Computed values

Crystal, Symmetry, System, Theory, Magnetic moment per atom [μB per atom], experimental value
InMnPt6, P4/mmm, shear strain of +5.4% between the [110] and [001] directions, WC, 0.5, -
CoF7InSr, C2/c, -, PBE+U, 0.0, -
CrPd8, I4/mmm, spins ferromagnetic, DFT-LDA, 0.3, -
Fe5Si7, I4mm, -3% (001) biaxial strain, DFT (PBEsol), 0.2, -
HfLi8Mn3, P3m1, in the HfMn3Zn8 lattice, DFT (PBEsol), 0.9, -
Cu3Fe6Ni2Pd, P4/mmm, -, HSE12s, 1.7, -
Ag2Al2CoCuTi2, P-4m2, -, DFT (PBEsol), 0.0, -
GdNi5, P6/mmm, -, DFT (PBEsol), 1.4, saturation moment per atom 1.02 μB (CaCu5 type)